Mo₂S₃Te, sheet, biaxial in-plane strain ε = +1.5% by r2SCAN => average nearest-neighbor distance ⟨dNN⟩ 2.463 Å, thickness between the outermost atoms 3.947 Å, shortest bond length from Mo to its first coordination sphere 2.405 Å, longest Mo bond length in the first coordination shell 2.734 Å
Nb2CoFeS2 (space group Pm), on the lattice of Nb2CoAlS2 by PBE => average nearest-neighbor distance ⟨dNN⟩ 2.373 Å, average Fe-site bond length (7 nearest neighbors) 2.586 Å
IrAgCdSn (space group P2₁), (100)-plane biaxial strain: +1.6%, cell clamped out of plane by PBE => average nearest-neighbor distance ⟨dNN⟩ 2.746 Å, shortest bond length from Ag to its first coordination sphere 2.766 Å, longest Ag bond length in the first coordination shell 3.465 Å
Sn₅Si₃ (space group Cm), +0.75% [010]/[001] shear strain by r2SCAN => average nearest-neighbor distance ⟨dNN⟩ 2.631 Å, shortest bond length from Si to its first coordination sphere 2.586 Å, longest Si bond length in the first coordination shell 2.668 Å
In2SeS, sheet by PBEsol => average nearest-neighbor distance ⟨dNN⟩ 2.576 Å, thickness between the outermost atoms 5.246 Å, lattice constant a 3.908 Å, average In-site bond length (4 nearest neighbors) 2.624 Å
Ca₂ZrPtO₆ (space group C2/m), keeping the Ca₂TiPtO₆ lattice by PBEsol => average nearest-neighbor distance ⟨dNN⟩ 2.066 Å, average Zr-site bond length (6 nearest neighbors) 2.064 Å
Mo₆O (space group P3̄1m), keeping the Ti₆O lattice by PBEsol => average nearest-neighbor distance ⟨dNN⟩ 2.145 Å, d_avg (Mo site to first-shell neighbours) 2.145 Å
Al2Au (space group I4/mcm), on the lattice of Al2Cu by PBEsol => average nearest-neighbor distance ⟨dNN⟩ 2.465 Å, average Au-site bond length (10 nearest neighbors) 2.557 Å
Li₂BiNbO₆ (space group Fm3̄m), keeping the Li₂TaNbO₆ lattice by r2SCAN => average nearest-neighbor distance ⟨dNN⟩ 2.104 Å, average Bi-site bond length (6 nearest neighbors) 2.009 Å
wurtzite GaP (space group P63mc), +2.4% uniaxial strain along [11-20], other dimensions held by PBE => average nearest-neighbor distance ⟨dNN⟩ 2.393 Å, shortest bond length from P to its first coordination sphere 2.393 Å, longest P bond length in the first coordination shell 2.409 Å
HfTi₇N₄ (space group Imm2), +2.25% [010]/[001] shear strain by PBEsol => average nearest-neighbor distance ⟨dNN⟩ 2.059 Å, shortest bond length from N to its first coordination sphere 2.033 Å, longest N bond length in the first coordination shell 2.166 Å
Ge₂SbGaTe₅ (space group P3m1), (0001)-plane biaxial strain: +3%, cell clamped out of plane by rev-vdW-DF2 => average nearest-neighbor distance ⟨dNN⟩ 2.968 Å, shortest bond length from Ge to its first coordination sphere 2.970 Å, longest Ge bond length in the first coordination shell 3.057 Å
InGaAl₂P₄ (space group Pm), +6.75% [001]/[100] shear strain by LDA => average nearest-neighbor distance ⟨dNN⟩ 2.362 Å, shortest bond length from Ga to its first coordination sphere 2.361 Å, longest Ga bond length in the first coordination shell 2.382 Å
InGa2Sb3 (space group I-4m2), +2.4% biaxial strain in the (100) plane, other dimensions held by r2SCAN => average nearest-neighbor distance ⟨dNN⟩ 2.734 Å, shortest bond length from Ga to its first coordination sphere 2.707 Å, longest Ga bond length in the first coordination shell 2.734 Å
WMoAl10 (space group P312), +2.25% shear strain between [11-20] and [1-100] by PBE => average nearest-neighbor distance ⟨dNN⟩ 2.751 Å, shortest bond length from Mo to its first coordination sphere 2.745 Å, longest Mo bond length in the first coordination shell 2.868 Å
Sn2SSe (space group R-3m), on the lattice of Pb2SSe by r2SCAN => average nearest-neighbor distance ⟨dNN⟩ 3.019 Å, average Sn-site bond length (6 nearest neighbors) 3.038 Å